When the reaction Ir(MeCp)(chd) → Ir(MeCp)* + chd (Ir(MeCp)(chd) = (1,3-cyclohexadiene)(methylcyclopentadienyl)iridium) on OH-terminated amorphous SiO2 (4.1 OH nm⁻²) (1.45 nm² supercell, gas pressure 10 Pa) is calculated with transition-state theory on HSE06-D3(BJ)//r2SCAN+rVV10 (remark: r2SCAN+rVV10 missed its lab check on sticking probabilities; one patch of a glass that a learned potential made; the adsorbed product is no minimum; the products lie above the transition state; the slab has a lower form; with estimated vibrations), the base-10 logarithm of the per-site net rate in s⁻¹ at 150 °C, assuming no competing reactions is -34.3, the base-10 logarithm of the per-site net rate in s⁻¹ at 250 °C, assuming no competing reactions is -26.9, the base-10 logarithm of the per-site net rate in s⁻¹ at 350 °C, assuming no competing reactions is -21.9 and the base-10 logarithm of the per-site net rate in s⁻¹ at 450 °C, assuming no competing reactions is -18.3. When tetrakis(dimethylamido)hafnium adsorbed on a full inhibitor layer of phenylphosphonic acid (bound by PhPO3H2 + OH* → PC6H5O3* + H* + H2O; 3.3 per nm²), less one molecule per cell, on amorphous HfO2 with 6.7 OH per nm² (1.19 nm² cell, gas at 10 Pa) is calculated with transition-state theory on optB88-vdW//r2SCAN+rVV10 (remark: not checked against measurements; one patch of a glass that a learned potential made; with estimated vibrations), the log₁₀ of the equilibrium fractional surface coverage of the undissociated molecule at 250 °C, reactions excluded is -4.5. When MoO2Cl2 adsorbed on a full inhibitor layer of p-toluidine (bound by toluidine → C7H8N* + ½ H2; 5.6 per nm²) on clean TiN(100) (1.78 nm² supercell, gas pressure 10 Pa) is calculated with transition-state theory on optB88-vdW//r2SCAN+rVV10 (remark: not checked against measurements; with estimated vibrations), the log₁₀ of the equilibrium fractional surface coverage of the undissociated molecule at 400 °C, reactions excluded is -9.0. When an inhibitor layer of (tert-butyl)(dimethylamino)dimethylsilane (bound by SiMe2(tBu)(NMe2) → SiC8H20N* + ½ H2) on clean (0001) facet of Ru (supercell area of 1.57 nm²) is calculated with RPBE//r2SCAN+rVV10 (remark: r2SCAN+rVV10 missed its lab check on layers' densities and losses), the saturation coverage θ_sat (filled until no sites remain or further molecules gain over 1.1 eV less than the first) is 1.9 molecules per nm². We ran transition-state theory on rev-vdW-DF2//r2SCAN+rVV10 on the reaction Hf(NMe2)4 → C8H23HfN4* + H* (by C-H scission; Hf(NMe2)4 = tetrakis(dimethylamido)hafnium) at a full inhibitor layer of phenol (bound by phenol → C6H5O* + ½ H2; 2.7 per nm²), less one molecule per cell, on bare W(110) (1.48 nm² cell, gas at 10 Pa) (remark: not checked against measurements; an unconfirmed saddle; assumes that the H is carried off; its electronic state is in doubt; with estimated vibrations) and found that its base-10 logarithm of the per-site net rate in s⁻¹ at 150 °C, assuming no competing reactions is -2.7, its base-10 logarithm of the per-site net rate in s⁻¹ at 250 °C, assuming no competing reactions is -3.5 and its base-10 logarithm of the per-site net rate in s⁻¹ at 350 °C, assuming no competing reactions is -4.0. When HfCl4 adsorbed on a full inhibitor layer of octylphosphonic acid (bound by OctPO3H2 → PC8H18O3* + ½ H2; 5.4 per nm²) on clean (111) facet of Cu (supercell area of 1.48 nm²) is calculated with transition-state theory on optB88-vdW//r2SCAN+rVV10 (remark: not checked against measurements; with estimated vibrations), the log10 k_des (k_des in s⁻¹) for desorption of the intact molecule at 150 °C is 12.5.